First-principles data

a short-circuited Mo(110)/HfO2(001)/Mo(110) capacitor with a polar Pca2_1 film (8 cation planes thick, bcc Mo strained to fit the film, abrupt single-domain model, polarization counted from cubic fluorite, with 1 O removed for each outermost cation at its top interface) was studied in r²SCAN+rVV10 (remark: not checked against measurements; an energy is sensitive to the k-mesh), where its up-polarity energy with respect to down polarity equals 0.46 J m-2.
oxygen vacancy in amorphous indium–zinc oxide (In:Zn atomic ratio 1:1) (162-atom sample no. 4) was studied in DD-PBE0 + transition-state theory with r²SCAN prefactors (remark: a learned potential made the glass; not checked against measurements), where its log10 of the Arrhenius prefactor of the diffusivity in cm²/s for charge +2 between 100 and 400 °C equals -1.8.
Within r²SCAN+rVV10, EtSH adsorbed on GaN(10-10), with one OH on each top Ga and one H on each top N (coverage 1.01 per nm², intact) is found to have an energy cost of deforming the surface to its adsorbed geometry of 0.09 eV, an adsorbate distortion energy of 0.04 eV, an adsorbate-surface interaction energy relative to the deformed fragments of -0.67 eV and a nonlocal dispersion contribution to the adsorption energy of -0.29 eV.
the reaction Mo(CH2CHCH2)Cp(CO)2* + O* → Mo(CH2CHCH2)Cp(CO)* + CO2* on Mo(321) precovered with 10.8 O per nm² (1.67 nm² cell) was studied in optB88-vdW//rev-vdW-DF2 (remark: the same calculation in rev-vdW-DF2 missed its lab check on clean surfaces' barriers; the barrier may be far too high, as the path may not begin at the reactant's lowest pose; the layer rearranges into a higher form than its reference, and a lower one may exist; the clean surface was searched harder than the layer; only an estimate, as no saddle converged; it binds differently on the clean surface; the clean surface's cell may differ in width), where its change in transition-state energy from the clean surface, with both energies relative to the gas equals 4.84 eV.